First-principles data

HSE06 predicts that Ga-site Cd paired with a Ga vacancy defect in wurtzite gallium nitride (P6$_{3}$mc, no. 186) (remark: Cd_Ga–v_Ga(-4) may not be converged; Cd_Ga–v_Ga can rearrange into a lower defect) has an ε(3−/4−) − E$_{v}$ of 3.05 eV and an E$_{c}$ − ε(3−/4−) of 0.15 eV. r²SCAN gives dilute Si-site B in Ni$_{3}$CoSi$_{4}$ (P2$_{1}$/m, no. 11) a dissolution energy at saturation of 1.02 eV and a ΔV on adding the solute of -6.7 Å³ per solute atom. HSE06 predicts that the CoBaP$_{2}$O$_{7}$(010) surface (P$\bar{1}$, no. 2) (outermost layer CoO$_{2}$, subsurface O, from the bulk band edges) has an EA of 2.13 eV. r2SCAN+rVV10 predicts that CuTa2F12 (P-1) has a monolayer EA of 6.94 eV, a M$_{tot}$ (monolayer) of 1 μB per formula unit, an overall nucleus-to-nucleus thickness of the 2D sheet of 7.56 Å, a bulk interlayer spacing of 8.36 Å and a shortest interlayer contact of 2.81 Å. HSE06 gives C on Sb's site in Al2BiSb (I-42d) an ε(0/−) − E$_{v}$ of 0.03 eV and an E$_{c}$ − ε(0/−) of 1.24 eV. r²SCAN gives the (101) surface of LaCrS3 (Pnma) (ending in S over La, from the bulk band edges) an ionization energy of 5.35 eV. r2SCAN with HSE06 band edges predicts that a Se vacancy defect in ScAgSe$_{2}$ (P$\bar{3}$m1, no. 164) (remark: further charges may be stable) has an ε(2+/0) − E$_{v}$ of 0.43 eV and an E$_{c}$ − ε(2+/0) of 1.09 eV. r2SCAN with HSE06 band edges predicts that La-site Mg in layered perovskite In$_{2}$La$_{2}$BaO$_{7}$ (remark: further charges may be stable) has a number of unpaired electrons (q = 0) of 1 and a number of unpaired electrons (q = -1) of 0.00.